monoclinic zirconia, carbon replacing oxygen paired with hafnium replacing zirconium, charge +3, spin 1/2, on the O site with 3 Zr at a mean 2.09 Å, about C1 symmetry, nucleus: Zr with 7 O at 2.09 to 2.23 Å, 2.92 Å from the atom with the most spin
functional: r2SCAN on HSE06 geometries
quadrupole coupling eQVzz/h of ⁹¹Zr: 25.9 MHz
net spin on the atom (in its Voronoi cell): 0.010 electrons

zinc blende indium phosphide (space group F-43m), beryllium replacing indium paired with hydrogen in an interstitial position, charge 0, atom: P with 1 H at 1.42 Å and 3 In at 2.57 Å, 1.4 Å from the defect
functional: HSE06 ΔSCF on r2SCAN geometries
remark: such values missed their lab check, which had only other elements; one k-point can split like atoms by about 0.3 eV
core-level P 2p binding-energy shift (relative to the perfect crystal): 0.60 eV

gaseous SbH2(NHtBu), name: (tert-butylamido)dihydridoantimony
functional: binary-encounter-Bethe (BEB) theory on Hartree-Fock orbitals with an ωB97M-V threshold
remark: not checked against measurements
electron-impact ionization rate coefficient (Maxwellian electrons, kT = 2 eV): 6.4e-16 m³/s
electron-impact ionization rate coefficient (Maxwellian electrons, kT = 3 eV): 4.5e-15 m³/s
electron-impact ionization rate coefficient (Maxwellian electrons, kT = 5 eV): 2.7e-14 m³/s
electron-impact ionization rate coefficient (Maxwellian electrons, kT = 10 eV): 1.3e-13 m³/s

bare Ir(111), band of the rock of CH3 bonded to Si (the 3rd highest in wavenumber of 3 such; one mode per cell) at the reacting site after the step SiMe3* → SiMe2* + Me* (earlier: SiMe3(NMe2) dissociates at its bond to NMe2), 1.0 nm² cell
functional: rev-vdW-DF2
remark: such values missed their lab check in r2SCAN+rVV10; the product may have lower forms
harmonic wavenumber: 686 cm-1